Compound	System	Functional	Remark	log10(r_net / s⁻¹) per site at 150 °C, competing reactions neglected	log10(r_net / s⁻¹) per site at 250 °C, competing reactions neglected	log10(r_net / s⁻¹) per site at 350 °C, competing reactions neglected
a-SiO2 slab with 4.1 surface OH per nm²	reaction O-[C4H12NSi]* + HfCp2Me2 → O-Hf(C5H5)2Me* + [C4H12NSi]Me (HfCp2Me2 = bis(cyclopentadienyl)dimethylhafnium) at a full inhibitor layer of bis(dimethylamino)dimethylsilane (bound by SiMe2(NMe2)2 + H* → SiC4H12N* + C2H7N; 2.1 per nm²), cell footprint 1.45 nm², gas pressure set to 10 Pa	transition-state theory on HSE06-D3(BJ)//r2SCAN+rVV10	not checked against measurements; a higher saddle may lie on the way; from a constrained structure, not a true saddle; one patch of a glass that a learned potential made; the slab has a lower form; with estimated vibrations	-27.7	-22.9	-19.6